Computed values

Q: What does DFT (r2SCAN) give for Al_{Co}[0] in CoAl4 [I4/mmm, tetragonal] (25-atom cell, Co-rich)?
A: The formation energy E_f is 1.6 eV.

Task: estimate the HSE06+D3 result for a two-dimensional structure of arsenic trioxide (As2O3) [P21, monoclinic] (2 layers).
Answer: cleaving energy 0.2 J m-2